Zr$_5$Pb$_3$ [#193], r2SCAN-optimized geometry; LAK + Boltzmann transport with a constant mean free path (remark: the same calculation in r2SCAN missed its lab check; a component's sign depends on the scattering that is assumed); ordinary Hall coefficient R$_0$ at 295 K in a weak field parallel to a (negative for electron-like carriers): -2.95 ×10⁻¹⁰ m³/C; ordinary part of the weak-field Hall coefficient at 295 K for H//c (R$_H$ < 0 if electron-like): 6.73 ×10⁻¹⁰ m³/C; ordinary Hall effect (OHE) coefficient averaged over orientations at 295 K (weak field, negative for electrons): 0.274 ×10⁻¹⁰ m³/C
non-crystalline Al$_2$O$_3$ with 7.2 surface OH groups per square nanometer, reaction C6H13S* + H2 → HexSH + H* at a full inhibitor layer of hexanethiol (bound by HexSH + OH* → C6H13S* + H2O; 4.5 per nm²), supercell area 1.11 nm², p$_{gas}$ = 10 Pa; transition-state theory on optB88-vdW//r²SCAN+rVV10 (remark: r2SCAN+rVV10 missed its lab check on layers' densities and losses; an upper limit; one patch of a glass that a learned potential made; the slab has a lower form); log10 of the probability of reaction per gas-surface collision at 250 °C: -19.5
the second intermediate in the aqueous cleavage of the Si-O bond of Si(OH)2-O in the ring Si(OH)2O(SiH2O)4 (a cluster model of SiO2) by acid hydrolysis with H3O⁺, 3 further explicit waters, etchant at 1 mol/L, associative path; at this point: adduct; ωB97M-V/SMD//B3LYP-D4; Wiberg bond index of the Si–O bond to the leaving group: 0.38; charge of the central Si in Knizia's intrinsic atomic orbital scheme: 1.89 e; leaving-oxygen IAO charge: -0.84 e
gas-phase reaction Al(CH2CHCH2)I2 → AlI + CH2CHCH2I; CCSD(T)//PBE0-D3(BJ) (remark: the same calculation in ωB97M-V missed its lab check on main-group barriers; the saddle lies below the separated products; a bond opens before this saddle, over an unknown barrier); activation enthalpy of an individual reaction step at 298 K: 240.4 kJ/mol
dissociation of AlCl₂Br into AlClBr and Cl in the gas phase; B2GP-PLYP-D3(BJ)//ωB97X-D3(BJ) (remark: not checked against measurements); BDE(0 K): 4.85 eV
reaction Mo(NH3)F* → MoF* + NH3* on β-Mo2N(001); non-spin-polarized r²SCAN+rVV10//rev-vdW-DF2 (remark: the same calculation in rev-vdW-DF2 missed its lab check; these minima needn't be the lowest); forward barrier height from the neighbouring reactant-side minimum to the transition state: 0.087 eV; reverse activation energy relative to the adjacent product-side local minimum: 0.428 eV
Mn diffusion along the coincidence interface of Cu(111) with Si-terminated 3C-SiC(111), matched at 13:9 surface cells, rotated by 13.9°, SiC strained by -1.4% and -1.4%; DFT-PBEsol (remark: the same calculation in r2SCAN missed its lab check; an idealized interface); Mn_Cu–V_Cu pair migration barrier along [-101]: 1.11 eV; Mn_Cu–V_Cu pair migration barrier along [1-21]: 1.11 eV
the gas-phase dissociation MoO(NH2)⁺ → Mo(NH2) + O⁺; ωB97M-V//ωB97X-D3(BJ) (remark: not checked against measurements; a structure keeps a stray imaginary mode); dissociation energy at 0 K: 12.67 eV
one Au atom on substrate-free monolayer 1H-MoSe$_2$ with a Mo-centred vacancy including three of its first-shell Se atoms (cut from the top face); RPBE on r²SCAN+rVV10 geometries (remark: not checked against measurements; a trap on the path costs more to leave; from below, a trap on the path costs more to leave; leaving the opening costs more); crossing barrier from the upper face to the lower face, with the landed adatom as initial state: 0.22 eV; bottom-to-top penetration barrier (E$_b$) from the as-landed adsorbed state: 0.07 eV
amorphous Al$_2$O$_3$/amorphous In$_3$GaZn$_2$O$_8$ heterostructure, O atom (bonded to 1 H at 1.00 Å, 1 Zn at 2.11 Å and 2 In at 2.17 to 2.21 Å; bonded to the added H; 7.3 Å into the amorphous In3GaZn2O8 from the interface) at an O vacancy with added 2 H (charge +2; 6.0 Å into the amorphous In3GaZn2O8 from the interface) in a stack; PBEsol ΔSCF on HSE06 geometries (remark: atoms' shifts narrowly missed their lab check; one small model of the interface; includes a wider rearrangement of the stack; the passivant doesn't stay bonded at the defect); E$_B$ − ⟨E$_B$⟩ for O 1s (average taken inside the amorphous In$_3$GaZn$_2$O$_8$ without the defect): 1.58 eV; O 1s binding energy shift due to initial-state effects, relative to the line averaged over the interior of the amorphous In$_3$GaZn$_2$O$_8$ before the defect is introduced: 1.11 eV; O 1s binding energy shift arising from final-state effects, relative to the average line inside the amorphous In$_3$GaZn$_2$O$_8$ in the absence of the defect: 0.47 eV
Ir6 cluster on Ru(0001), most stable three-dimensional or standing geometry; r²SCAN+rVV10; d$_{min}$(Ir-Ir) in the cluster: 2.42 Å; shortest distance to a surface Ru atom: 2.47 Å; net Bader charge of the cluster: -0.99 e; sum of the Hirshfeld spin moments of the cluster atoms: 0.5 μB; adhesion energy from a single-point free-cluster reference at the supported geometry (positive if bound): 18.16 eV
low-density a-InGaZnO$_4$ (ρ = 4.75 g/cm³), O atom (bonded to 1 In, 1 Ga and 1 Zn; 2.61 Å from the defect) at interstitial H (charge +1; as a hydroxyl; nearest metals Ga at 2.4 Å, In at 2.6 Å, Zn at 2.8 Å, Ga at 3.2 Å and Zn at 3.3 Å); HSE06 on r²SCAN geometries (remark: such values missed their lab check; a learned potential made the glass); ¹⁷O quadrupole coupling constant (C_Q): 5.17 MHz
bare monoclinic HfO2(001), ordered monolayer of the phosphonic acid C4H11O3P (R-PO(OH)2 → RPO3H* + H*, R = butyl, H* on a surface anion), 3.79 molecules per nm², 1 per cell; optB88-vdW on rev-vdW-DF2 geometries (remark: this kind of calculation missed its lab check; such changes were mostly too negative; includes a rearrangement of the surface); coating-induced work function change Δφ from the vacuum level shift under flat-band conditions: -1.59 eV
gas-phase reaction Si(OCH3)3(CH2CH2CH3) + SiH3NHSiH3 → Si(OCH3)2(N(SiH3)2)(CH2CH2CH3) + CH3OH, second reactant: a molecular model of an imide bridge; surface modeled: silicon nitride; transition-state theory with Eckart tunneling on ωB97M-V//ωB97X-D3(BJ) (remark: not checked against measurements); log₁₀ reaction probability per collision (100 °C, high-pressure limit): -26.0; log₁₀ reaction probability per collision (200 °C, high-pressure limit): -22.2; log₁₀ reaction probability per collision (300 °C, high-pressure limit): -19.6; log₁₀ reaction probability per collision (400 °C, high-pressure limit): -17.8
TiSi$_2$(131) surface step SiClF$_3$(ad) → SiF$_3$(ad) + Cl(ad) (Strukturbericht C54, Si/Ti-terminated, cell edges a < b < c); rev-vdW-DF2; Si-Cl separation at the saddle point for the dissociating bond: 2.10 Å; absolute value of the transition-state imaginary frequency, frozen slab: 88 cm-1; net Bader charge on the adsorbate in the activated complex: -0.24 e; E$_{ZPE}$(TS) − E$_{ZPE}$(IS): -0.03 eV
interstitial O in amorphous In-Ga-Zn oxide (In:Ga:Zn = 2:1:1), at a site where it rests at charge 0 as a peroxide ion, with O bonded to Ga at 1.87 Å, In at 2.22 Å, and O bonded to Zn at 2.12 Å, In at 2.13 Å, In at 2.50 Å, Fermi level at the conduction band minimum, against ½O2; DFT-HSE06 (remark: a learned potential made the glass; not checked against measurements, and a related check on crystals missed; one site in one model; includes a lasting rearrangement of the glass); E^f (q = -2): -0.70 eV